{"compound": "orthorhombic lead(II) zirconate", "system": "arsenic substitutional on oxygen (As_O), Wyckoff 4e, neighbour shell 2 × Zr + 2 × Pb, d_avg = 2.33 Å", "method": "r2SCAN meta-GGA", "remark": "this charge state isn't settled", "distance from the As atom to its nearest neighbour, Zr (charge -1) [Å]": 2.54, "displacement of the As atom from the lattice site (charge -1) [Å]": 0.04}